Computed values

tetragonal WPt₆Ga (P4/mmm, tetragonal) | DFT (LDA) | volume per atom: 14.6 A^3/atom
tetragonal ordered Sn₀.₅Ge₃.₅C (I4̄m2, tetragonal), -0.75% strain applied along the [100] axis | GFN1-xTB (tight binding) | volume per atom: 20.0 A^3/atom
Tb3Eu2BSi3 (P63/mcm) | PBE+U | volume per atom: 24.1 A^3/atom
tetragonal Sc₄CAs₂ (I4/mmm, tetragonal) | DFT-PBEsol | volume per atom: 18.2 A^3/atom
triclinic ordered AgGaS₀.₅Te₁.₅ (P1, triclinic), ordering with P1 symmetry, 58% of pairs unlike | DFT-PBEsol | volume per atom: 27.5 A^3/atom
monoclinic ordered Sr₀.₅Ca₀.₅N₂ (C2, monoclinic) | DFT (r2SCAN) | volume per atom: 14.0 A^3/atom
tetragonal HfFeAuSi₂ (I4̄m2, tetragonal) | DFT (r2SCAN) | volume per atom: 14.9 A^3/atom
rhombohedral InGa₃B₃As₇ (R3m, rhombohedral) | DFT-PBEsol | volume per atom: 19.3 A^3/atom
tetragonal ordered Cs₀.₅Rb₀.₅ZnBi (P4mm, tetragonal) | PET-MAD-S 1.6 (machine-learned potential) | volume per atom: 34.9 A^3/atom
tetragonal CaV₂O₆ (P4/mmm, tetragonal) | SevenNet-l3i5 (machine-learned potential) | volume per atom: 11.8 A^3/atom
orthorhombic Ta₃Ti₃WIr₅ (Cmm2, orthorhombic), under 5 GPa pressure | hybrid DFT (HSE06) | volume per atom: 15.1 A^3/atom
orthorhombic CsRbNiI₅ (Imm2, orthorhombic) | PET-OMat-S (machine-learned potential) | volume per atom: 45.7 A^3/atom